* Si(100)-(2×1) with 0.5 ML NH2 and 0.5 ML H (one of each on every dimer, NH2 all on one side of the row), band of the N-C stretch of CH2 bonded to C and N (mixed with the C-C stretch of CH3 bonded to C; wag of NH2 bonded to Hf and Si; the lower in wavenumber of 2 such; one mode per cell) at the reacting site after the step N-H* + Hf(NEtMe)4 → N-Hf(NEtMe)3* + HNEtMe, 1.2 nm² cell: DFT (PBEsol) (remark: not checked against measurements; the product may have lower forms; rough, from few k-points) per-cell infrared absorption intensity summed over x and y in the surface plane 59 km/mol
* α-cristobalite SiO2(101) with 4.9 single silanols per nm², band of the Mo-C stretch of CH2 bonded to C and Mo (one mode per cell) at the reacting site after the step O-MoCl4* + BEt3 → O-MoEtCl3* + BEt2Cl (earlier: MoCl5 binds at O-H and loses Cl as HCl), 1.6 nm² cell: DFT (PBEsol) (remark: not checked against measurements; the product may have lower forms) IIR per cell (E ⊥ surface) 8.3 km/mol
* β-Si3N4(0001) covered with NH2 (6.0 nm⁻²) and NH (6.0 nm⁻²), band of the symmetric N-H stretch of weakly hydrogen-bonded NH2 bonded to Si (4 modes per cell) at the reacting site before the step N-H* + HfCl4 → N-HfCl3* + HCl, 1.5 nm² cell: r²SCAN+rVV10 (remark: not checked against measurements) IIR per cell (E ⊥ surface) 0.0 km/mol